Task: estimate the r²SCAN result for GdYAl2O6 in Pmn21 (remark: the magnetic order is undecided).
Answer: maximum on-site magnetic moment 6.86 Bohr magnetons, net magnetization 0.79 T and energy of the lowest non-ferromagnetic order relative to the ferromagnetic state 0.0 meV per magnetic atom

Q: What does r²SCAN give for the Y-Au-Al compound YAu2Al2 in P4/nmm, no. 129?
A: The net magnetic moment μ is 0.00 μB/atom.

Q: What does r²SCAN+U give for bismuth iron indium oxide (Bi2FeInO6) in R3, no. 146 (remark: with spin-orbit coupling)?
A: The decomposition energy ΔEd (compound minus competing phases) is 44 meV atom⁻¹.

Task: estimate the r²SCAN result for ordered In0.5Al0.5BO3 in R-3, no. 148.
Answer: net magnetic moment μ 0.00 μB/atom